Computed values

## hydroxylated α-Al2O3(0001), with 15.3 bridging OH per nm², band of the O-H stretch of hydrogen-bonded OH bonded to two Al (the higher in wavenumber of 2 such; one mode per cell) at the reacting site after the step O-H* + SiPh(OMe)3 → O-SiPh(OMe)2* + MeOH, 1.4 nm² cell
PBEsol results
remark: the product may have lower forms
average interatomic distance in the bonds that stretch: 0.976 Å

## Lu + Re system (two neutral atoms in free space), pair energy minus the sum of the isolated-atom energies, lowest state found
scalar-relativistic ωB97M-V results
remark: not checked against measurements; lacks spin-orbit coupling, which matters here
interaction energy at a separation of 1.1 Å: 154.4 eV
interaction energy at a separation of 1.2 Å: 93.51 eV
interaction energy at a separation of 1.3 Å: 56.62 eV
interaction energy at a separation of 1.4 Å: 33.99 eV
interaction energy at a separation of 1.5 Å: 20.18 eV
interaction energy at a separation of 1.6 Å: 11.94 eV

## free-standing (1̄11) slab of monoclinic (P21/c) Hf₀.₅Zr₀.₅O₂ with 6 cation layers, alternate Hf and Zr planes, no passivation, 2 Sm for Hf and 1 V_O per 44 Å² of cell area, dopants in the innermost layers
one-shot HSE06 on r2SCAN+rVV10 orbitals and geometries results
remark: not checked against measurements; the k-mesh can miss a band edge; 4f levels left out
ionisation energy on the higher-vacuum-level side: 7.64 eV
ionization energy of the surface with the lower vacuum level: 7.11 eV
higher-vacuum-level-side electron affinity: 3.01 eV
electron affinity (E_vac − EC), lower-E_vac surface: 2.48 eV
computed VBM–CBM gap (counting any surface states): 4.63 eV

## α-quartz SiO2 (P3221), Al on Si's site next to C on Si's site, net spin 1 μB at charge 0 and 0 μB at charge -1
HISS results
remark: the carrier changes its orbital on the way; one vibration describes it poorly; such barriers missed their lab check, and real ones can be far lower
Marcus barrier for hole capture in charge state -1: 0.01 eV

## amorphous In-Ga-Zn oxide (In:Ga:Zn = 1:3:6), O atom (bonded to 2 Ga and 2 Zn; 2.84 Å from the defect) at interstitial H (charge -1; as a hydroxyl; nearest metals Zn at 2.4 Å, Ga at 2.4 Å, Ga at 2.6 Å, Ga at 2.8 Å and Zn at 3.1 Å)
LAK on r2SCAN geometries results
remark: such values missed their lab check; a learned potential made the glass; metals trap two of the electrons, and in HSE06 such forms are almost never as stable as charge +1
¹⁷O quadrupole coupling constant (C_Q): -1.86 MHz

## Co at the grain boundary of a Σ3 (112)[11̄0] symmetric tilt bicrystal of fcc Ir, replacing Ir, 2.76 solute atoms per nm²
r2SCAN + Landauer transport results
remark: this method missed its lab check on pure metals' clean boundaries; the functionals differ widely on the added resistance; what a magnetic solute adds depends strongly on the functional; the functionals differ on the solute's moment; may not be converged
spin-up RA product: 1.45 fΩ m²
RA of the spin-down channel alone: 1.31 fΩ m²

## aq. H₂O₂ oxidation of SiF₃-SnH₃ (Si-Sn bond, SiGeSn cluster model), stepwise oxidation mechanism, 3 additional explicit waters, etchant concentration 1 mol/L
r2SCAN-D4/SMD//B3LYP-D4 results
remark: this method missed its lab check
Gibbs free energy of the first intermediate (adduct) relative to the separated reactants at 25 °C: 12.2 kJ/mol
relative free energy of TS2 at 25 °C (Si-O bond formation, separated reactants taken as zero): 41.2 kJ/mol
second-intermediate free energy referenced to the free reactants (adduct, 25 °C): 35.4 kJ/mol
TS3 ΔG relative to infinitely separated reactants, Sn-O bond formation, Si-Sn bond cleavage, O-O bond cleavage and H transfer, 25 °C: 26.2 kJ/mol

## Ru segregated to the coincidence interface between Mo(110) and Ti(0001), A = 1.05 nm² per solute, coincidence lattice of 15:14 surface meshes, azimuthal rotation 0.4°, Ti strained by 1.4% and -0.6%
r2SCAN results
remark: this method missed its lab check; an idealized interface, with no sites tried inside the Ti; the partner has distorted; may depend strongly on the coverage; a lower, rearranged form isn't counted; the host has moments that may be an artifact
Δ(2γ_int) per solute atom in the Rice-Wang model, solute on the Mo fracture surface (negative = embrittling): 1.90 eV
ΔW_sep per unit area, solute staying with the Mo slab on separation: 0.29 J/m2

## Ga_Zn-doped Zn₂SnO₄ (P₄₁₂₂) at 6.25% site fraction, 1.5×10²¹ Ga/cm³, periodic supercell, dopant charge state q = 0, site next to 6 O, undoped r2SCAN cell parameters, site point group 2, SOC not included
r2SCAN results
remark: the same calculation in HSE06 missed its lab check; another form is close in energy, and other methods may prefer it
Drude effective mass in the c direction of the dopant-free host with the same number of electrons in rigid bands: 0.465 m0
optical effective mass perpendicular to the c axis (undoped host, rigid bands, same electron concentration): 0.474 m0

## bond scission in SiH₂I₂* yielding SiH₂I* + I* on Si-terminated NiSi₂(111) after adsorption of an additional 15.6 Si atoms nm⁻², 1.15 nm² surface supercell
rev-vdW-DF2 results
TS Si···I distance (bond cleavage): 2.56 Å
abs(ν_imag) at the TS, rigid slab: 89 1/cm
net Bader charge of the adsorbate at the transition state: -0.14 e
ZPVE correction to the forward barrier height: -0.02 eV

## cyclo[CH₂CH₂CH₂CH₂CH₂CH₂CH₂CH₂]* + * → cyclo[CH₂CH₂CH₂CH₂CH₂CH₂CH₂CH]* + H* over Pt(111)
r2SCAN+rVV10//rev-vdW-DF2 results
remark: the same calculation in rev-vdW-DF2 missed its lab check
intrinsic activation energy of the surface step, from the adsorbed reactant: 0.63 eV
transition-state energy relative to the gas-phase reactant: -0.45 eV

## H-decorated S_C near the interface of SiO₂ on 4H-SiC(112̄0), interface 1, depth 2.2 Å on the 4H-SiC side
r2SCAN results
remark: one site in one model; the same calculation in HSE06 missed its lab check
trap energy ET − EV for the +1/-1 transition, with EV of 4H-SiC: 2.44 eV

## amorphous indium gallium magnesium oxide (In:Ga:Mg = 1:1:1 in atomic ratio) with interstitial hydrogen, average of all samples
r2SCAN + transition-state theory results
remark: a learned potential made the glass; the activation energy is too high, to judge by measurements on In-Ga-Zn oxides
trap-limited defect diffusivity at 100 °C as log10(D in cm²/s), EF at the CBM, trapping in charge state -1: -19.4
trap-limited defect diffusivity at 200 °C as log10(D in cm²/s), EF at the CBM, trapping in charge state -1: -15.5
trap-limited defect diffusivity at 300 °C as log10(D in cm²/s), EF at the CBM, trapping in charge state -1: -13.1
trap-limited defect diffusivity at 400 °C as log10(D in cm²/s), EF at the CBM, trapping in charge state -1: -11.3

## monoclinic HfO2 (P21/c), N on O's site next to interstitial Li, charge -1, spin 1/2, on the O site with 4 Hf at a mean 2.20 Å, about C1 symmetry, nucleus: O with 4 Hf at 2.10 to 2.27 Å, 2.22 Å from the atom with the most spin
r2SCAN on HSE06 geometries results
remark: this charge is never the stable one; the sign means little, as η is near 1
e²qQ/h for ¹⁷O: -0.42 MHz

## amorphous InZnO_x (In/Zn = 1/1), Zn atom (neighbours O at 1.96, 1.99, 1.99 and 2.08 Å; nearest metal Zn at 2.94 Å; 2.26 Å from the defect) at an O vacancy (charge +2; the missing O was bonded to 2 In and 2 Zn; nearest metals In at 2.2 Å, Zn at 2.3 Å, Zn at 2.5 Å, In at 2.7 Å and Zn at 2.9 Å)
r2SCAN ΔSCF results
remark: not checked against measurements; a learned potential made the glass; includes a lasting rearrangement of the glass; without the cell's charged background, about 0.2 eV higher per unit of positive charge
Zn 2p binding energy relative to the average for zinc in the defect-free film: 0.39 eV

## zircon-type HfSiO₄, germanium-on-hafnium substitution, charge +1, spin 1/2, about C1 symmetry, nucleus: O with 1 Si at 1.67 Å and 1 Hf at 2.16 Å, with the most spin
HSE06 results
integrated p spin density inside the atomic PAW sphere: 0.608 electrons